Simulation summary

When Fe at an interstitial site in Ta<sub>5</sub>N<sub>6</sub> in P6<sub>3</sub>/mcm is calculated with r2SCAN (remark: not checked against measurements; the ideal crystal is unstable in this method), the solution energy (against bulk Fe) is 2.32 eV.
When B at an interstitial site in iron (Fe) in Im-3m (FM order, most stable configuration, 6 Fe around B, B from B<sub>2</sub>H<sub>6</sub> decomposition with H<sub>2</sub> evolution) is calculated with r2SCAN on rescaled RPBE geometries (remark: the same calculation in RPBE missed its lab check on heats of solution; this functional tends to overestimate metals' moments), the solution energy (without zero-point energy) is 0.84 eV and the solution energy (with zero-point energy from RPBE) is 0.51 eV.
When Zn at an interstitial site in zirconium diboride (ZrB<sub>2</sub>) in P6/mmm is calculated with optB86b-vdW on r2SCAN geometries (remark: not checked against measurements; may not be converged with the cell's size; it pushes an atom of B off its site), the solution energy (against bulk Zn) is 7.45 eV.
We ran r2SCAN on C-site In in zirconium carbide (ZrC) in Fm-3m (remark: not checked against measurements) and found that its solution energy (against bulk In and diamond) is 5.75 eV.
We ran rev-vdW-DF2 on r2SCAN+rVV10 geometries on one Kr atom in a-ZrSiO<sub>4</sub> (at the minimum-energy site of one simulation cell, centre 2.41 Å from the closest atom of the guest-free glass, closest contact Kr···O = 2.69 Å) (remark: not checked against measurements; a learned potential made the glass) and found that its solution energy (from the free gas, negative if bound) is 0.98 eV.
We ran PBEsol on rescaled r2SCAN geometries on C trapped at a vacancy of Si in NbSi2 in P6222 (C next to 3 Si, including the vacancy's formation, C taken from CH4 with release of H2, removed Si referred to the pure element) (remark: not checked against measurements) and found that its solution energy (without zero-point energy) is 5.12 eV and its solution energy (with zero-point energy from r2SCAN) is 4.56 eV.
When Al-site Os in rhodium aluminide (RhAl) in Pm-3m is calculated with optB86b-vdW on r2SCAN geometries (remark: not checked against measurements), the solution energy (against bulk Os and bulk Al) is 4.48 eV.
We ran optB86b-vdW on r2SCAN geometries on Ta-site Sb in Ta<sub>4</sub>N<sub>3</sub> in I4/mmm (vacancy-ordered rock-salt structure, lowest-energy inequivalent site) (remark: not checked against measurements) and found that its solution energy (against bulk Sb and bulk Ta) is 4.55 eV.
We ran r2SCAN on C-site Au in hafnium carbide (HfC) in Fm-3m (remark: not checked against measurements) and found that its solution energy (against bulk Au and diamond) is 4.49 eV.
We ran RPBE on r2SCAN geometries on K on Ru's site in RuTi in Pm-3m (remark: not checked against measurements) and found that its solution energy (against bulk K and bulk Ru) is 7.56 eV.
We ran HSE06 on r2SCAN geometries on interstitial Ni in amorphous AlN (defect charge +1, E<sub>F</sub> at mid-gap, mean over cells (lowest-energy site in each)) (remark: not checked against measurements; a learned potential made the glass) and found that its solution energy (against a free Ni atom) is -2.86 eV.
When interstitial Rh in amorphous MgSiO<sub>3</sub> (defect charge -1, E<sub>F</sub> at mid-gap, mean over cells (lowest-energy site in each)) is calculated with PBEsol on r2SCAN geometries (remark: not checked against measurements; a learned potential made the glass), the solution energy (against bulk Rh) is 3.87 eV and the solution energy (against a free Rh atom) is -2.80 eV.
We ran r2SCAN on r2SCAN+rVV10 geometries on one Xe atom in a-GeSe<sub>2</sub> (at the minimum-energy site of one simulation cell, centre 3.24 Å from the closest atom of the guest-free glass, closest contact Xe···Se = 3.78 Å) (remark: not checked against measurements; a learned potential made the glass) and found that its solution energy (from the free gas, negative if bound) is 0.18 eV.
We ran RPBE on r2SCAN geometries on Si-site Au in ruthenium monosilicide (RuSi) in Pm-3m (chemical-potential range limited by precipitation of the pure elements or by vacancies forming spontaneously, without other compounds as competing phases) (remark: not checked against measurements; may not be converged with the cell's size) and found that its solution energy (Ru-rich, Au from bulk Au) is 2.16 eV and its solution energy (Si-rich, Au from bulk Au) is 2.63 eV.
When In on Mo's site in Mo2C in Pbcn is calculated with r2SCAN (remark: not checked against measurements), the solution energy (against bulk In and bulk Mo) is 2.60 eV.
When O trapped at a vacancy of Ta in Ta4N5 in I4/m (O next to 3 Ta and 1 N, host N displaced off the lattice sites, including the vacancy's formation, O taken from O2 gas, removed Ta referred to the pure element) is calculated with RPBE on rescaled r2SCAN geometries (remark: not checked against measurements), the solution energy (without zero-point energy) is 2.22 eV and the solution energy (with zero-point energy from r2SCAN) is 2.25 eV.